First-principles data

Within harmonic transition-state theory on RPBE//rev-vdW-DF2, the reaction HCOOH* → HCO* + OH* on Ru(10-15) precovered with 1.2 dmbd per nm² (1.69 nm² cell, dmbd: 2,3-dimethylbutadiene) is found to have a log10 of the backward rate constant in site⁻¹ s⁻¹ at 300 °C and unit coverages of 2.0.
Within r2SCAN+rVV10, a S monomer on bare GaN(10-10) (remark: not checked against measurements) is found to have an E_ads (vs. isolated atom, negative = bound) of -3.304 eV.
Within r2SCAN+rVV10 with HSE06 band edges, a Nb(Bi) center in rhombohedral Bi2Te3 (space group R-3m) (remark: a charge may not be stable; a further charge may be stable; this method missed its lab check) is found to have a lowest stable charge state of -1 e.
interstitial O in amorphous Ga2O3 was studied in DD-PBE0 (remark: a learned potential made the glass; not checked against measurements, and a related check on crystals missed), where its site-to-site variation (standard deviation) of the 0/-2 defect level equals 0.18 eV and its standard deviation of ε(0/-2) − E_VBM across sites equals 0.21 eV.
Within CCSD(T)//ωB97X-D3(BJ), the gas-phase ion-pair formation e⁻ + PdCpF → PdCp⁺ + F⁻ + e⁻ (remark: not checked against measurements; a ground state's spin is unsure) is found to have a 0 K thermochemical limit for the reaction of 7.39 eV.
An O atom (neighbours Zn at 1.92 Å (which has 4 O), Zn at 1.93 Å (4 O), Zn at 1.95 Å (5 O), Zn at 2.07 Å (5 O)) in amorphous gallium-zinc oxide (1:2 Ga:Zn) (pristine, quenched model 6, 1 eV broadening, energies calibrated against the measured ZnO peak) was studied in r2SCAN with half a core hole (remark: such values missed their lab check; a learned potential made the glass), where its O K-edge absorption threshold (taken at a cross-section of 0.25 Mb) equals 532.08 eV, its O K-edge XAS intensity-weighted average energy (IWAE, 528–548 eV) equals 539.20 eV, its O K-edge XAS peak position (1st of 4 peaks) equals 534.2 eV, its O K-edge NEXAFS peak energy (2nd peak out of 4) equals 538.2 eV, its E_peak (O K-edge absorption, peak 3 of 4) equals 540.2 eV and its oxygen K-edge absorption peak energy (4th of 4 peaks) equals 543.1 eV.
Within RPBE on r2SCAN geometries, Nb diffusion by exchange with a vacancy in PtAl2 (space group Fm-3m) (at an Al lattice site with a paired Al vacancy, rich limits bounded by the pure elements or by spontaneously forming vacancies, no competing compounds included) (remark: the same calculation in r2SCAN missed its lab check; diffusion in real samples may be far faster) is found to have a Pt-rich activation energy for diffusion via equilibrium vacancies of 1.84 eV and an Al-rich activation energy for diffusion via equilibrium vacancies of 3.16 eV.
gaseous Cu(OtBu) (name: (tert-butoxo)copper) was studied in G0W0@ωB97X-D3(BJ)//ωB97X-D3(BJ) (remark: not checked against measurements), where its BE of occupied level 13 (levels counted from the highest, degeneracies grouped) equals 21.9 eV, its BE of occupied level 14 (levels counted from the highest, degeneracies grouped) equals 24.0 eV and its BE of occupied level 15 (levels counted from the highest, degeneracies grouped) equals 28.8 eV.
Within HSE06 on r2SCAN geometries, Ce-doped InGaZnO4 (R3m, 11.1% of In sites substituted, 1.4×10²¹ cm⁻³) (host crystal with unmixed Ga and Zn layers at its undoped r2SCAN lattice constants, regularly spaced neutral dopants, without spin-orbit effects) (remark: this method missed its lab check; other states lie between the host-like edges) is found to have a calculated dopant-induced band-gap change ΔE_g between host-derived band edges of 0.175 eV.
the aqueous-phase hydrolysis of the Cd-S linkage by water in the Cd(OH)(H2O)2-SH cluster representing CdS (neat H₂O, hydrolytic route, 3 added explicit H₂O) was studied in PBE0-D3(BJ)/SMD//B3LYP-D4 (remark: this method missed its lab check; includes the metal's uptake of water; the metal may hold too few waters), where its ΔG of the reactant complex vs. separated reactants (25 °C) equals -12.1 kJ mol⁻¹, its ΔG‡ (Cd–S cleavage, 25 °C, vs. separated reactants) equals 57.2 kJ mol⁻¹ and its G(product complex) − G(separated reactants) at 25 °C equals 54.7 kJ mol⁻¹.
B on N's site next to N on B's site in h-BN (space group P63/mmc) (at the measured lattice, charge -1, spin 1/2, about C1 symmetry) was studied in HSE (remark: this charge is never the stable one), where its N↑ − N↓ summed over all B atoms equals 0.89 electrons and its N↑ − N↓ summed over all N atoms equals 0.11 electrons.
A K(Cd) center in Mg3CdTe4 (space group P-43m) (ordered alloy) was studied in HSE (remark: not converged with the cell's size; a lower state may be missing; not checked against measurements), where its E_ZPL (electron capture, initial charge 0) equals 2.21 eV, its reorganisation energy λ for electron capture by a centre of charge 0 equals 0.30 eV, its avg. phonon energy (e⁻ capture at q = 0) equals 23 meV, its classical ΔE_b for nonradiative electron capture at charge 0 equals 3.04 eV, its emission peak energy for radiative electron capture in charge state 0 equals 1.91 eV and its emission bandwidth at 300 K for electron capture by a center of charge 0 equals 0.30 eV.
Within LAK on r2SCAN geometries, a Zn atom (bonded to 4 O; 2.55 Å from the defect) at an O vacancy (charge +2; the missing O was bonded to 4 Zn; nearest metals Zn at 2.1 Å, Zn at 2.4 Å, Zn at 2.6 Å, Zn at 3.0 Å and Ga at 3.2 Å) in amorphous gallium-zinc oxide (1:5 Ga:Zn) (remark: such values missed their lab check; a learned potential made the glass; includes a lasting rearrangement of the glass; the sign means little, as η is near 1) is found to have a ⁶⁷Zn NQCC (C_Q) of 38.1 MHz.
Within RPBE on r2SCAN geometries, Ga_W in a-WSi2 (mean across local environments, one per site) (remark: not checked against measurements; a learned potential made the glass; some hops differ from the host atom's; only 2 sites gave a value; sites were chosen for an easy hop of the host's atom) is found to have a binding energy of the solute–V_W pair at neighbouring sites (positive = bound) of 0.23 eV and an activation energy of the vacancy hop relative to that of W itself (difference in barriers minus vacancy binding) of -1.46 eV.
A Cr(i) center in 4H-SiC (4H polytype, charge +1, 1 unpaired electron(s)) was studied in HSE, where its on-site force constant of Cr along the softest direction equals 23.7 eV/Å², its middle eigenvalue of the on-site force-constant matrix of Cr equals 33.0 eV/Å² and its largest eigenvalue of the on-site force-constant matrix of Cr equals 33.0 eV/Å².
Within LAK on r2SCAN geometries, an In atom (neighbours O at 2.09, 2.12, 2.13, 2.16 and 2.26 Å; H at 2.34 Å; nearest metal Ga at 3.02 Å; 2.34 Å from the defect) at an O vacancy holding one H (charge 0; as H on metal; the missing O was bonded to 2 In, 1 Ga and 1 Zn; nearest metals Ga at 1.8 Å, In at 2.0 Å, In at 2.5 Å, Zn at 2.6 Å and In at 3.2 Å) in amorphous InGaZnO4 of low density (5.53 g/cm³) (remark: a learned potential made the glass; this form is never the stable one in HSE06) is found to have an integrated s spin density within the atom's PAW sphere of 0.002 electrons, a p-electron spin moment of the atom within its PAW sphere of 0.002 electrons and a spin-up minus spin-down d occupation in the atom's PAW sphere of 0.002 electrons.
Within r²SCAN, TiO2 (space group I4_1/amd) (anatase structure, shear on the (010) plane along [100], all other stress components relaxed) (remark: this method missed its lab check; in r2SCAN an instability sets in before the peak) is found to have a theoretical strength in shear τ_th (first local maximum of the Cauchy stress) of 20.8 GPa and an ideal-strength-to-shear-modulus ratio of 0.320.
An N atom (bonded to 3 Si at 1.70 to 1.76 Å; 2.9 Å from the defect's centre; 6.2 Å into the amorphous Si3N4 from the other interface) at an N vacancy (charge 0; spin moment 1 μB; 6.2 Å into the amorphous Si3N4 from the interface) in a stack of SiO2 on Si3N4 was studied in PBEsol ΔSCF on HSE06 geometries (remark: atoms' shifts narrowly missed their lab check; one small model of the interface; the mean of any spin-split line), where its XPS binding-energy shift of N 1s from the same atom's defect-free value equals -0.32 eV.
substitutional Ru on the Al site at the Al3Sc(111)/Ti(0001) coincidence interface (one solute per 0.87 nm² of interface, lattice-matched at 1:4 surface cells with a 0° twist, mismatch strain of -1.6% and -1.6% taken up by Ti) was studied in r²SCAN (remark: this method missed its lab check; an idealized interface, with no sites tried inside the Ti; the conductor would break within itself first), where its free-surface minus interface segregation energy per solute atom (Rice-Wang, negative = embrittling), with the solute on the Al3Sc fracture surface equals 0.20 eV and its change in work of separation per unit area, solute on the Al3Sc fracture surface equals 0.04 J m⁻².
Within transition-state theory on r2SCAN+rVV10 with RPBE's prefactor, O_1 on Ni(100) (remark: this method missed its lab check on barriers) is found to have a hopping rate per path in the easiest direction at 25 °C of 0.075 s⁻¹, a hopping rate per path in the easiest direction at 100 °C of 43 s⁻¹, a hopping rate per path in the easiest direction at 250 °C of 61000 s⁻¹ and a hopping rate per path in the easiest direction at 400 °C of 3.3e+06 s⁻¹.
Within PBEsol on r2SCAN+rVV10 geometries, (001)-oriented polar orthorhombic Hf0.5Zr0.5O2 (space group Pca2_1) between short-circuited tantalum-terminated TaN(111) electrodes (8 cation planes thick, ordered alloy, rock-salt TaN strained to fit the film, abrupt single-domain model, polarization counted from cubic fluorite, with 1/2 N added for each outermost cation at its top interface) (remark: not checked against measurements; an electrode reconstructed) is found to have a polarisation-induced change in mean electron barrier Δφ_n (both interfaces, up state minus down state) of -0.39 eV and an energy difference between the two polarisation directions (upward minus downward) of 0.53 J m⁻².
Within DD-r2SCAN, the C(Si)–Na(i) complex in diamond cubic Si (space group Fd-3m) (μ_tot(q = +1) = 0 μB, μ_tot(q = 0) = 1 μB) (remark: one charge is never the lowest (negative U); the pair isn't bound at some charges) is found to have a mass-weighted structural difference ΔQ = (Σ m_i ΔR_i²)^½ between charge states +1 and 0 of 9.64 amu^½ Å and a ΔR_max between charge states +1 and 0 of 1.37 Å.
the surface reaction AlH2Cl* → AlHCl* + H* over θ-CuAl2(101) (Al/Cu termination) was studied in r2SCAN+rVV10//rev-vdW-DF2 (remark: the same calculation in rev-vdW-DF2 missed its lab check), where its E_TS − E_IS, with the adsorbed reactant as initial state equals 0.10 eV and its transition-state level on the energy profile, with the gas-phase reactant as zero equals -1.63 eV.
The reaction C3H7* → H* + C3H6(g) (β-hydride elimination; the group's β H atom goes to the Ge atom that bore the alkyl) at the two atoms of one dimer (Ge-C3H7 and Ge-H) on otherwise H-saturated Ge(001)(2×1) (surface cell area 2.56 nm²) was studied in HSE06-D3(BJ)//r2SCAN+rVV10 with a ωB97M-V cluster correction (remark: not checked against measurements), where its ΔE_rxn (separated products) equals 1.48 eV, its ΔE(ads. products), pre-desorption reaction energy equals 1.18 eV and its desorption energy E_des (gaseous product) equals 0.30 eV.